DFT results

PET-MAD-S 1.6 (machine-learned potential) predicts that BaSr3Ca4Sn4 (Pm) has a bulk modulus of 30 GPa.
r2SCAN+SOC gives Pd2Ta3HfSb6 (Fmm2, no. 42) a formation energy of -0.22 eV/atom.